Q: What does r²SCAN+rVV10 give for glassy Si0.56Al0.36Mg0.08O1.74 (remark: a learned potential made the glass)?
A: The mass density is 2.58 g/cm³.

Q: What does r²SCAN+rVV10 give for glassy silicon calcium oxynitride (Si0.75Ca0.25O1.317N0.289) (remark: a learned potential made the glass)?
A: The mass density is 2.69 g/cm³.

Task: estimate the r²SCAN+rVV10 result for glassy Si0.55La0.36Mg0.09O1.73 (remark: a learned potential made the glass).
Answer: mass density 4.13 g/cm³

Task: estimate the r²SCAN+rVV10 result for glassy hafnium aluminum oxynitride (Hf0.72Al0.28O0.744N0.744) (remark: a learned potential made the glass).
Answer: mass density 8.50 g/cm³

Task: estimate the r²SCAN result for a-Fe0.45B0.29W0.14Mn0.12 (remark: a learned potential made the glass).
Answer: mass density 9.41 g/cm³

Q: What does r²SCAN+rVV10 give for glassy Hf0.54Ti0.33La0.13O1.94 (remark: a learned potential made the glass)?
A: The mass density is 7.367 g/cm³, the Young's modulus is 127.268 GPa, the average coordination number of the cations is 6.345, the mean bond distance is 2.126 Å and the energy of formation from the elements is -3.617 eV/atom.

Q: What does r²SCAN+rVV10 give for glassy lanthanum aluminum oxynitride (La0.52Al0.48O0.93N0.38) (remark: a learned potential made the glass)?
A: The mass density is 5.12 g/cm³.

Task: estimate the r²SCAN+rVV10 result for amorphous Si59B27Li8P6 oxide (remark: a learned potential made the glass).
Answer: mass density 2.203 g/cm³, Young's modulus 52.230 GPa, average coordination number of the cations 3.701, mean bond distance 1.582 Å and energy of formation from the elements -2.793 eV/atom